When Cu1 Rh1 Sn4 in I4/mcm, no. 140 is calculated with r²SCAN, the DOS(E$_{F}$) is 0.26 per eV per atom.
When Mn2Pd4GaSb in R-3m is calculated with r²SCAN, the DOS(E$_{F}$) is 0.38 per eV per atom.
We ran r²SCAN on Au1 Ba1 Sr2 in R3m, no. 160 and found that its DOS(E$_{F}$) is 0.12 per eV per atom.
When orthorhombic chrome carbide is calculated with r²SCAN, the DOS(E$_{F}$) is 0.47 per eV per atom.
When La1 Mg1 Y1 in I4mm, no. 107 is calculated with r²SCAN, the DOS(E$_{F}$) is 0.86 per eV per atom.
We ran r²SCAN on Sc5Ni2Ga5 in C2/m and found that its DOS(E$_{F}$) is 0.71 per eV per atom.
We ran r²SCAN on NiPt2In4 in R-3m and found that its DOS(E$_{F}$) is 0.52 per eV per atom.
We ran r²SCAN on MgIr3Al2 in Cmmm and found that its DOS(E$_{F}$) is 0.17 per eV per atom.
We ran r²SCAN on Co1 Ga3 in P4$_{2}$/mnm, no. 136 and found that its DOS(E$_{F}$) is 0.20 per eV per atom.
We ran r²SCAN on Ag1 Sc2 Zn6 in P6/mmm, no. 191 and found that its DOS(E$_{F}$) is 0.50 per eV per atom.
We ran r²SCAN on Ca2Rh3ZnGa4 in P-4m2 and found that its DOS(E$_{F}$) is 0.49 per eV per atom.
When Ba2 N1 Ni1 Zn1 in P4/mmm, no. 123 is calculated with r²SCAN, the DOS(E$_{F}$) is 0.49 per eV per atom.
When Nb1 Ru1 Zr2 in P4/mmm, no. 123 is calculated with r²SCAN, the DOS(E$_{F}$) is 0.90 per eV per atom.
When La5Cu2Sn in I4/mcm is calculated with r²SCAN, the DOS(E$_{F}$) is 0.95 per eV per atom.
When Mn1 Na1 S4 Ti1 in P2/m, no. 10 is calculated with r²SCAN, the DOS(E$_{F}$) is 0.18 per eV per atom.
We ran r²SCAN on Y4Zn2In5 in P2/m and found that its DOS(E$_{F}$) is 0.62 per eV per atom.
We ran r²SCAN on Mn3Fe in I4/mmm and found that its DOS(E$_{F}$) is 0.50 per eV per atom.
When Fe2 In1 Ni8 in C2/m, no. 12 is calculated with r²SCAN, the DOS(E$_{F}$) is 0.67 per eV per atom.
We ran r²SCAN on Hf2CBi in P63/mmc and found that its DOS(E$_{F}$) is 0.41 per eV per atom.
We ran r²SCAN on Cu1 In1 Pd14 in Amm2, no. 38 and found that its DOS(E$_{F}$) is 1.08 per eV per atom.
When Mo1 Ni1 Pt2 in I4/mmm, no. 139 is calculated with r²SCAN, the DOS(E$_{F}$) is 0.69 per eV per atom.
We ran r²SCAN on Au2 Ca1 Y1 in P4/mmm, no. 123 and found that its DOS(E$_{F}$) is 0.63 per eV per atom.
We ran r²SCAN on Ba2AuGa5 in Cmcm and found that its DOS(E$_{F}$) is 0.41 per eV per atom.
We ran r²SCAN on N1 Ni1 Zr2 in Cmcm, no. 63 and found that its DOS(E$_{F}$) is 0.48 per eV per atom.
When Au5 Zn1 in P4/mmm, no. 123 is calculated with r²SCAN, the DOS(E$_{F}$) is 0.26 per eV per atom.
When Au3 Cr1 Ti4 in P4/mmm, no. 123 is calculated with r²SCAN, the DOS(E$_{F}$) is 0.67 per eV per atom.
We ran r²SCAN on Cu9 S5 in R-3m, no. 166 and found that its DOS(E$_{F}$) is 0.33 per eV per atom.
When Au1 P2 Pd1 Sr2 in P-6m2, no. 187 is calculated with r²SCAN, the DOS(E$_{F}$) is 0.18 per eV per atom.
We ran r²SCAN on Mn1 Pd4 Pt2 in P1, no. 1 and found that its DOS(E$_{F}$) is 1.27 per eV per atom.
We ran r²SCAN on YBi2F11 in Ibam and found that its DOS(E$_{F}$) is 0.062 per eV per atom.
We ran r²SCAN on Fe3Al2Ge3 in P-1 and found that its DOS(E$_{F}$) is 0.084 per eV per atom.
We ran r2SCAN+rVV10 on La3SnN in Pm-3m and found that its DOS(E$_{F}$) is 0.62 per eV per atom.